H-passivated Si(100)-(2×1), each dimer atom bonded to one H, reaction Si-H* + SiH2(NEt2)2 → Si-SiH2(NEt2)* + HNEt2 (ligand exchange on a hydrogen-ended surface), A = 1.18 nm² per surface cell by rev-vdW-DF2//r²SCAN+rVV10 (remark: not checked against measurements; a higher saddle may lie on the way; a lower path may exist; crowded by its periodic images; the saddle covers only part of the step; the saddle may be that of another motion) => transition-state energy relative to the adsorbed state 0.93 eV, ETS − E(separated reactants) 0.31 eV, effective energy barrier including the desorption step (largest climb from any state to any later state) 0.93 eV
thermal ALD of Ru on Ru(10-11) from RuO4, then H2, doses: 10 Pa for 2 s then 100 Pa for 10 s, with 5 s purges by a mean-field microkinetic model on RPBE//rev-vdW-DF2 (worse than guessing on published processes) (remark: this model missed its lab check; self-limited growth) => net per-cycle Ru growth at 100 °C 1.3 atoms/nm², net per-cycle Ru growth at 200 °C 1.3 atoms/nm², net per-cycle Ru growth at 300 °C 0.83 atoms/nm²
zinc-blende CdS (F-43m), Sb at the Cd position (SbCd) by r²SCAN with HSE06 band edges (remark: a charge may not be stable; an unsure finite-size correction) => ε(2+/3+) − Ev 0.19 eV, Ec − ε(2+/3+) 1.91 eV
a free-standing (100) film of 8 cation layers cut from tetragonal (P42/nmc) HfO2, indexed on a 3.6 × 3.6 × 5.2 Å cell, with 1 × (3 O replaced by 2 N) on each face per 37 Å² cell by one-shot HSE06 on r²SCAN+rVV10 orbitals and geometries (remark: not checked against measurements; it may have no barrier to the lower form; only metastable; the k-mesh can miss a band edge) => E_vac − E_CBM(bulk) averaged over both faces 0.81 eV
formation of cyclo[CCCH2CHCHCCH2CH]* and H* from cyclo[CCCH2CHCHCHCH2CH]* on the Rh(111) facet by rev-vdW-DF2 (remark: this method missed its lab check) => barrier height from the adsorbed reactant to the transition state 0.58 eV
aqueous equilibrium [Co(SO4)(H2O)5] + SO4²⁻ ⇌ [Co(SO4)2(H2O)4]²⁻ + H2O, ligand, in any protonation state: sulfate by r²SCAN-D4/SMD//B3LYP-D4 with no outer waters (remark: the same calculation in ωB97M-V/SMD missed its lab check; the method's mean absolute error on like measurements is 8.8 log units) => log10 of the complex formation constant at 25 °C 8.4
amorphous Al2O3 with 7.2 OH per 100 Å² of surface, tricarbonyl(cycloheptatriene)molybdenum adsorbed on a full inhibitor layer of (dimethylamino)trimethylsilane (bound by SiMe3(NMe2) + H* → SiC3H9* + C2H7N; 2.7 per nm²), less one molecule per cell,, A = 1.11 nm² per cell by transition-state theory on r²SCAN+rVV10 (remark: not checked against measurements; one patch of a glass that a learned potential made; the slab has a lower form; with estimated vibrations) => molecular desorption activation energy from the local Arrhenius slope at 250 °C 0.97 eV, log10 of the attempt frequency for molecular desorption in s⁻¹ at 250 °C 19.9, lg(k_des/s⁻¹), molecular desorption, T = 150 °C 8.3, lg(k_des/s⁻¹), molecular desorption, T = 250 °C 10.5, lg(k_des/s⁻¹), molecular desorption, T = 350 °C 12.0
C1 (CaF2-type) NiSi2 with Al substituted on Ni sites at the Σ11 (113)[1-10] symmetric tilt grain boundary, 1 solute atom per 0.72 nm² by DFT (r2SCAN) (remark: not checked against measurements) => E_seg at the most stable segregation site, relative to a substitutional site in bulk NiSi2 (negative if bound) -0.52 eV
wurtzite GaN(0001) capacitor with Zr(0001) electrodes under short-circuit boundary conditions, 8 cation planes thick, hcp Zr strained to fit the film, single domain by r²SCAN+rVV10 (remark: this method missed its lab check; an electrode reconstructed; an interface reacted; includes any change in the interface's bonding) => change in electron Schottky barrier height on polarization reversal (P away from minus toward the electrode) -1.32 eV, thick-film-scaled change in the interfacial barrier EC − EF on ferroelectric switching (P away from minus toward the electrode) -1.25 eV, effective screening length -0.041 Å
amorphous phase of In-Ga-Zn-O with 1:2:1 cation stoichiometry, O atom (neighbours Ga at 1.89 Å (which has 4 O), Ga at 1.92 Å (3 O), Ga at 1.98 Å (5 O); 2.08 Å from the defect) at an O vacancy holding one H (charge -1; as H on metal; the missing O was bonded to 3 Ga; nearest metals Ga at 1.4 Å, Zn at 2.0 Å, Ga at 2.3 Å, Zn at 3.0 Å and Ga at 3.2 Å) by DFT (r2SCAN) (remark: not checked against measurements; a learned potential made the glass; metals trap two of the electrons, and in HSE06 such forms are almost never as stable as charge +1; without the cell's charged background, about 0.2 eV higher per unit of positive charge; with the core hole its sign may differ) => initial-state contribution to the O 1s binding energy shift from the average over O atoms in the defect-free film 0.44 eV, O 1s binding energy shift without final-state effects, relative to the same atom in the absence of the defect 0.65 eV
surface reaction Ta(CH3)3Cl2* + AlH(CH3)2* ⟶ Ta(CH3)3Cl* + AlH(CH3)2Cl* on the Al-terminated Al3Ta(110) slab by harmonic transition-state theory on optB88-vdW//rev-vdW-DF2 (remark: the same calculation in rev-vdW-DF2 missed its lab check on barriers; an adsorbed state has a lower form, perhaps behind a barrier; DFT didn't follow the whole path) => log10 of the forward reaction rate per site in s⁻¹ at unit coverages and 200 °C 7.0, log10 of the forward reaction rate per site in s⁻¹ at unit coverages and 300 °C 8.0, log10 of the forward reaction rate per site in s⁻¹ at unit coverages and 400 °C 8.7
B4 ZnO, Ag at the Zn position (AgZn), spin-polarized, total moment 1 μB at charge state 0 and 0 μB at charge state -1 by DD-r²SCAN (remark: such values missed their lab check) => Eem^vert (e⁻ capture, initial q = 0) 1.01 eV, Franck-Condon photoionization energy for electron release from charge -1 2.58 eV, vertical emission energy for radiative hole capture at charge state -1 0.77 eV, vertical optical transition energy for hole ionization at q = 0 2.34 eV
pre-reactive complex in the gas-phase reaction of RhCl(CO)2 with (CH3)2NNH2 forming Rh(CH3N(CH3)NH)(CO)2 and HCl, 2S+1 = 1 by r²SCAN-D4//ωB97X-D3(BJ) (remark: not checked against measurements) => enthalpy at 298 K with respect to the infinitely separated reactants -161.1 kJ mol⁻¹
gaseous hexane, C atom (bonded to 2 H and 2 C; the higher in binding energy of 2 such; one of 2 alike), single molecule in vacuum by r²SCAN+rVV10 => C–H bond length 1.10 Å, d(C–C) 1.52 Å
WSe2 (2H, freestanding monolayer, 4% biaxial tension) with Nb in place of one W atom by hybrid DFT (HSE06) => stable defect charge q (EF = midgap) -1 e, highest stable charge state 0.00 e, lower end of the range of stable charges -1 e
Ti(NH3)Cl3* fragmentation step giving TiCl3* + NH3* on a TiN(100) slab with an N/Ti mixed termination by harmonic transition-state theory on optB88-vdW//rev-vdW-DF2 (remark: the same calculation in rev-vdW-DF2 missed its lab check on barriers) => log10 kf(200 °C) in s⁻¹ 6.5, log10 kf(300 °C) in s⁻¹ 7.8, log10 kf(400 °C) in s⁻¹ 8.8
Mo(110) with its terrace covered by 3.6 F per nm², etch step *MoO2 + *F → MoO2F(g) (the Mo is an adatom, and takes F from the terrace), surface area of 1.12 nm² per cell by rev-vdW-DF2//r²SCAN+rVV10 (remark: not checked against measurements; the open-shell product is less sure) => energy change of reaction through to fully separated products 5.18 eV, desorption energy of the product molecule 4.41 eV, energy cost of releasing the gaseous product from its lowest adsorbed form found 5.06 eV
beta-Ga2O3, Si–vacancy complex (SiGa–VGa), charge -1, spin 1/2, on the Ga site with 4 O at a mean 1.84 Å and the Ga site with 4 O at a mean 1.84 Å, about Cs symmetry, nucleus: Ga with 4 O at 1.84 Å, 4.24 Å from the atom with the most spin by hybrid DFT (HSE06) (remark: this charge is never the stable one) => ⁶⁹Ga quadrupole coupling constant 18.1 MHz, ηQ 0.81, Voronoi spin population of the atom 0.004 electrons, s-projected spin magnetization within the atom's PAW sphere 0.001 electrons, PAW-sphere p spin population of the atom 0.004 electrons, atomic d spin population ρd (PAW sphere) 0.002 electrons
reaction between RhCl(PF3)2 and SiCl3 adsorbates giving surface-bound Rh(PF3)2 and SiCl4 on the Si-terminated (011) face of MnP-structured RhSi (axes chosen so that b < a < c) by r²SCAN+rVV10//rev-vdW-DF2 (remark: the same calculation in rev-vdW-DF2 missed its lab check; further bonds break past the saddle) => E_act vs. separately adsorbed reactants 1.38 eV
gaseous Se(vinyl), name: vinylselenium by ωB97X-D3(BJ) => distance from the selenium centre to a ligand carbon atom 1.857 Å
polar orthorhombic (Pca21) HfO2 with Ga on 18.8% of the cation sites and compensating vacancies on 4.69% of the O sites, no applied stress, one quasirandom Hf26Ga6O61 supercell, single-domain homogeneous reversal, Pbcm-mediated, O crossing from one side of the cation planes to the other by r²SCAN+rVV10 => cell volume per cation at the saddle point 31.61 Å3, computed band gap Eg (at the transition state) 3.80 eV
amorphous SiO2 with 4.1×10¹⁴ OH/cm², reaction O-SiHMe(OEt)* + H2O → O-SiHMe(OH)* + EtOH (co-reactant's ligand exchange; following O-H* + SiHMe(OEt)2 → O-SiHMe(OEt)* + EtOH; the grafted Si is bonded to one O of the surface), A = 1.45 nm² per surface cell by transition-state theory on ωB97M-V//r²SCAN+rVV10 with a CCSD(T) cluster correction (remark: r2SCAN+rVV10 missed its lab check on barriers; one patch of a glass that a learned potential made) => log10 r (r in s⁻¹ per free site), from the gas phase at 1 Torr and 100 °C -7.6, log10 r (r in s⁻¹ per free site), from the gas phase at 1 Torr and 200 °C -5.7, log10 r (r in s⁻¹ per free site), from the gas phase at 1 Torr and 300 °C -4.6, log10 r (r in s⁻¹ per free site), from the gas phase at 1 Torr and 400 °C -3.7, log10 of the rate coefficient in s⁻¹ for crossing the barrier out of the adsorbed state at 100 °C -2.3, log10 of the rate coefficient in s⁻¹ for crossing the barrier out of the adsorbed state at 200 °C 0.5
amorphous phase of In-Ga-Zn-O with 2:1:1 cation stoichiometry, 13 non-hydroxyl O atoms (those within 4 Å of the defect) at interstitial H (charge +1; as a hydroxyl; nearest metals Ga at 2.3 Å, In at 2.4 Å, Ga at 2.5 Å, Ga at 2.8 Å and In at 3.0 Å) by DFT (r2SCAN) (remark: not checked against measurements; a learned potential made the glass; without the cell's charged background, about 0.2 eV higher per unit of positive charge) => mean O 1s binding energy shift in the initial-state approximation, relative to the same atoms without the defect 0.08 eV
gas-phase electron-impact dissociative ionization RuH(CO)2 + e⁻ → H⁺ + Ru(CO)2 + 2e⁻ by r²SCAN-D4//ωB97X-D3(BJ) (remark: not checked against measurements) => thermochemical threshold Eth(0 K) 16.27 eV
polar orthorhombic (Pca21) Hf0.5Zr0.5O2 with Ca on 6.25% of the cation sites and Nb on 12.5% of the cation sites, no applied stress, one quasirandom Hf13Zr13Nb4Ca2O64 supercell, single-domain homogeneous reversal, Pbcm-mediated, O crossing from one side of the cation planes to the other by DFT (r2SCAN) (remark: the same calculation in r2SCAN+rVV10 missed its lab check; real films switch at far lower fields) => forward-switching intrinsic Ec, from the steepest gradient of the energy–polarization path 16.7 MV/cm, intrinsic switching field from the maximum slope of the energy path, backward 19.8 MV/cm
Cl on O's site in amorphous InGaZnO4 of low density (5.24 g/cm³), charge +1, as a chloride ion, with Cl bonded to Ga at 2.30 Å, Ga at 2.34 Å by DFT (r2SCAN) (remark: a learned potential made the glass) => ω_max of the defect (harmonic, host fixed) 288 cm^-1, net atomic charge of that Cl from Bader analysis -0.63 e
ferroelectric orthorhombic (Pca2_1) Hf0.5Zr0.5O2(001) sandwiched between short-circuited Co-terminated CoSi2(001) electrodes, 8 cation planes thick, ordered alloy, fluorite-type CoSi2 strained to fit the film, abrupt single-domain model, polarization counted from cubic fluorite, polarized from bottom to top, with one O vacancy in the outermost layer at the top interface, one per 53 Å², neutral cell, planes counted from the interface that the polarization points away from by r²SCAN+rVV10 (remark: not checked against measurements; the electrode is strained by up to 5.1%) => mean Bader charge per cation in cation plane 1 2.61 e, mean Bader charge per cation in cation plane 2 2.67 e, mean Bader charge per cation in cation plane 3 2.67 e, mean Bader charge per cation in cation plane 4 2.67 e, mean Bader charge per cation in cation plane 5 2.67 e, mean Bader charge per cation in cation plane 6 2.67 e
bare Co(0001), reaction CoCp2 → C10H9Co* + H* (by C-H scission; CoCp2 = bis(cyclopentadienyl)cobalt), 0.84 nm² cell, gas at 10 Pa by transition-state theory on rev-vdW-DF2//r²SCAN+rVV10 (remark: this method missed its lab check on sticking probabilities; assumes that the H is carried off; crowded by its periodic images; the adsorbed molecule has a nearly broken bond; with estimated vibrations) => log10(net TOF / s⁻¹) at 150 °C, without competing reactions 4.3, log10(net TOF / s⁻¹) at 250 °C, without competing reactions 4.2, log10(net TOF / s⁻¹) at 350 °C, without competing reactions 4.2, log10(net TOF / s⁻¹) at 450 °C, without competing reactions 4.2
[Zn(C5H7O2)(H2O)4]⁺ in aqueous solution, octahedral, singlet, ligand bound by 2 carbonyl O; ligand, in any protonation state: acetylacetonate by B3LYP-D4/C-PCM with no outer waters => maximum harmonic vibrational wavenumber 3830 cm^-1
amorphous phase of In-Ga-Zn-O with 2:1:2 cation stoichiometry, O atom (bonded to 2 Ga and 1 Zn; to 1 In and 2 Ga without the defect; 2.82 Å from the defect) at an O vacancy (charge 0; the missing O was bonded to 1 In and 2 Ga; nearest metals Ga at 1.2 Å, In at 1.9 Å, Ga at 2.1 Å, Ga at 3.3 Å and Zn at 3.4 Å) by DFT (r2SCAN) (remark: such values missed their lab check; a learned potential made the glass; it may ionize in a larger cell) => C_Q(¹⁷O) 3.14 MHz, asymmetry parameter η of the electric field gradient tensor 0.18
gas-phase reaction ZnH2 → ZnH + H by a collision-limit estimate on r²SCAN-D4//PBE0-D3(BJ) (remark: not checked against measurements) => log₁₀ of the upper-bound high-pressure-limit rate coefficient in s⁻¹ at 200 °C -18.8, log₁₀ of the upper-bound high-pressure-limit rate coefficient in s⁻¹ at 300 °C -12.6, log₁₀ of the upper-bound high-pressure-limit rate coefficient in s⁻¹ at 400 °C -8.2
gaseous ZnMe(NSi2H6), name: (disilylamido)(methyl)zinc by binary-encounter-Bethe (BEB) theory on Hartree-Fock orbitals with an ωB97M-V threshold (remark: not checked against measurements) => k_ion (Maxwellian electrons, kBT = 2 eV) 3.6e-16 m³/s, k_ion (Maxwellian electrons, kBT = 3 eV) 3e-15 m³/s, k_ion (Maxwellian electrons, kBT = 5 eV) 2e-14 m³/s, k_ion (Maxwellian electrons, kBT = 10 eV) 1.1e-13 m³/s